Calculated properties

We ran transition-state theory on r2SCAN+rVV10 on one NO molecule in porous organosilicate glass (SiCOH) with a CH3:Si ratio of 2:3 (Si27C18O45H54 model) (in the limiting constriction of one cell, whose centre lies 2.6 Å from the nearest atom of the undistorted network, shortest contact 2.72 Å for N···H) (remark: not checked against measurements; the glass is a bond-switching model; the search can miss sites where the gas takes an electron or reacts; the top is approximate, as no saddle converged; uncertain by an order of magnitude or more; a real film may be far more permeable) and found that its log10 of the permeability in mol/(m s Pa) (that cell's, dilute gas, 25 °C) is -11.5, its log10 of the permeability in mol/(m s Pa) (that cell's, dilute gas, 200 °C) is -12.0 and its log10 of the permeability in mol/(m s Pa) (that cell's, dilute gas, 400 °C) is -12.2.

We ran transition-state theory on r2SCAN+rVV10 on one N2 molecule in amorphous SiOₓ with x = 1.5 (modelled as Si44O66) (at one cell's bottleneck, in a ring of 6 Si and 6 O atoms, centred 2.18 Å from the nearest atom of the undisturbed glass, closest contact N to O 2.58 Å) (remark: not checked against measurements; the glass is a bond-switching model; uncertain by an order of magnitude or more; a real film may be far more permeable) and found that its log10 of the permeability in mol/(m s Pa) (that cell's, dilute gas, 25 °C) is -32.1, its log10 of the permeability in mol/(m s Pa) (that cell's, dilute gas, 200 °C) is -25.9, its log10 of the permeability in mol/(m s Pa) (that cell's, dilute gas, 400 °C) is -22.7 and its log10 of the permeability in mol/(m s Pa) (that cell's, dilute gas, 900 °C) is -19.4.

When one HF molecule in amorphous GeS2 network is calculated with transition-state theory on rev-vdW-DF2 on r2SCAN+rVV10 geometries (remark: not checked against measurements; a learned potential made the glass; may hold only below about 10^4 Pa; uncertain by an order of magnitude or more; a real film may be far more permeable), the log10 of the permeability in mol/(m s Pa) (dilute gas, 25 °C, median over 5 cells) is -15.1.

When one HF molecule in amorphous GeSe2 (at one cell's bottleneck, in a ring of 13 Ge and 13 Se atoms, centred 2.9 Å from the nearest atom of the undisturbed glass, closest contact H to Se 2.40 Å) is calculated with transition-state theory on r2SCAN+rVV10 (remark: not checked against measurements; a learned potential made the glass; may hold only below about 10^4 Pa; uncertain by an order of magnitude or more; a real film may be far more permeable), the log10 of the permeability in mol/(m s Pa) (that cell's, dilute gas, 25 °C) is -11.1.

We ran transition-state theory on r2SCAN on r2SCAN+rVV10 geometries on one triplet O2 molecule in amorphous Y2Si2O7 network (remark: not checked against measurements; a learned potential made the glass; the search can miss sites where the gas takes an electron or reacts; uncertain by an order of magnitude or more; a real film may be far more permeable; in some cells a lower path may be missing, or what the saddle joins is unconfirmed, or the barrier is only a lower bound for its path, or the gas is partly an ion, which semilocal DFT favours, or some of the gas's spin passes to the glass, or one of the path's saddles is unconfirmed, so the barrier may be too low, or the top is approximate, as no saddle converged) and found that its log10 of the permeability in mol/(m s Pa) (dilute gas, 25 °C, median over 5 cells) is -67.3, its log10 of the permeability in mol/(m s Pa) (dilute gas, 200 °C, median over 5 cells) is -48.2, its log10 of the permeability in mol/(m s Pa) (dilute gas, 400 °C, median over 5 cells) is -38.5 and its log10 of the permeability in mol/(m s Pa) (dilute gas, 900 °C, median over 5 cells) is -28.5.

When one HCl molecule in bond-switch-generated a-SiO2 of normal density (at one cell's bottleneck, in a ring of 7 Si and 7 O atoms, centred 2.13 Å from the nearest atom of the undisturbed glass, closest contact H to O 1.65 Å) is calculated with transition-state theory on r2SCAN+rVV10 (remark: not checked against measurements; the glass is a bond-switching model; uncertain by an order of magnitude or more; a real film may be far more permeable), the log10 of the permeability in mol/(m s Pa) (that cell's, dilute gas, 200 °C) is -31.2, the log10 of the permeability in mol/(m s Pa) (that cell's, dilute gas, 400 °C) is -26.6 and the log10 of the permeability in mol/(m s Pa) (that cell's, dilute gas, 900 °C) is -21.8.

When one He atom in Si-rich hydrogenated amorphous silicon nitride (a-SiN:H, 13 at.% H, Si52N56H16 supercell) (at one cell's bottleneck, in a ring of 5 Si and 5 N atoms, centred 1.08 Å from the nearest atom of the undisturbed glass, closest contact He to H 1.72 Å) is calculated with transition-state theory on r2SCAN+rVV10 (remark: not checked against measurements; the glass is a bond-switching model; uncertain by an order of magnitude or more; a real film may be far more permeable), the log10 of the permeability in mol/(m s Pa) (that cell's, dilute gas, 25 °C) is -43.1, the log10 of the permeability in mol/(m s Pa) (that cell's, dilute gas, 200 °C) is -32.1 and the log10 of the permeability in mol/(m s Pa) (that cell's, dilute gas, 400 °C) is -26.6.

We ran transition-state theory on r2SCAN+rVV10 on one triplet O2 molecule in borosilicate glass with four B to 15 Si (modelled as Si30B8O72) (at one cell's bottleneck, in a ring of 7 Si, 3 B and 10 O atoms, centred 2.49 Å from the nearest atom of the undisturbed glass, closest contact O to O 2.65 Å) (remark: not checked against measurements; the glass is a bond-switching model; the search can miss sites where the gas takes an electron or reacts; uncertain by an order of magnitude or more; a real film may be far more permeable) and found that its log10 of the permeability in mol/(m s Pa) (that cell's, dilute gas, 25 °C) is -17.3, its log10 of the permeability in mol/(m s Pa) (that cell's, dilute gas, 200 °C) is -16.2, its log10 of the permeability in mol/(m s Pa) (that cell's, dilute gas, 400 °C) is -15.6 and its log10 of the permeability in mol/(m s Pa) (that cell's, dilute gas, 900 °C) is -14.9.

When one Ar atom in amorphous TiSi2O6 network (at one cell's bottleneck, in a ring of 3 Ti, 4 Si and 7 O atoms, centred 2.19 Å from the nearest atom of the undisturbed glass, closest contact Ar to O 2.59 Å) is calculated with transition-state theory on r2SCAN+rVV10 (remark: not checked against measurements; a learned potential made the glass; uncertain by an order of magnitude or more; a real film may be far more permeable), the log10 of the permeability in mol/(m s Pa) (that cell's, dilute gas, 25 °C) is -38.8, the log10 of the permeability in mol/(m s Pa) (that cell's, dilute gas, 200 °C) is -29.6, the log10 of the permeability in mol/(m s Pa) (that cell's, dilute gas, 400 °C) is -25.0 and the log10 of the permeability in mol/(m s Pa) (that cell's, dilute gas, 900 °C) is -20.2.

We ran transition-state theory on r2SCAN+rVV10 on one H2 molecule in amorphous Y2O3 (at one cell's bottleneck, in a ring of 3 Y and 3 O atoms, centred 1.81 Å from the nearest atom of the undisturbed glass, closest contact H to Y 2.10 Å) (remark: not checked against measurements; a learned potential made the glass; for the intact gas, which may also react with the glass; uncertain by an order of magnitude or more; a real film may be far more permeable) and found that its log10 of the permeability in mol/(m s Pa) (that cell's, dilute gas, 25 °C) is -42.7, its log10 of the permeability in mol/(m s Pa) (that cell's, dilute gas, 200 °C) is -32.1 and its log10 of the permeability in mol/(m s Pa) (that cell's, dilute gas, 400 °C) is -26.7.

When one Kr atom in amorphous MgSiO3 (at one cell's bottleneck, in a ring of 3 Mg, 3 Si and 6 O atoms, centred 1.19 Å from the nearest atom of the undisturbed glass, closest contact Kr to Mg 2.59 Å) is calculated with transition-state theory on r2SCAN+rVV10 (remark: not checked against measurements; a learned potential made the glass; bonds of the glass change; a lower path may be missing; uncertain by an order of magnitude or more; a real film may be far more permeable), the log10 of the permeability in mol/(m s Pa) (that cell's, dilute gas, 25 °C) is -85.7, the log10 of the permeability in mol/(m s Pa) (that cell's, dilute gas, 200 °C) is -59.4, the log10 of the permeability in mol/(m s Pa) (that cell's, dilute gas, 400 °C) is -46.1 and the log10 of the permeability in mol/(m s Pa) (that cell's, dilute gas, 900 °C) is -32.6.

When one Kr atom in amorphous H12Si108 (a-Si:H, 10 at.% H) is calculated with transition-state theory on r2SCAN on r2SCAN+rVV10 geometries (remark: not checked against measurements; a learned potential made the glass; uncertain by an order of magnitude or more; a real film may be far more permeable; in some cells a lower path may be missing), the log10 of the permeability in mol/(m s Pa) (dilute gas, 25 °C, median over 5 cells) is -102.5, the log10 of the permeability in mol/(m s Pa) (dilute gas, 200 °C, median over 5 cells) is -70.0 and the log10 of the permeability in mol/(m s Pa) (dilute gas, 400 °C, median over 5 cells) is -53.5.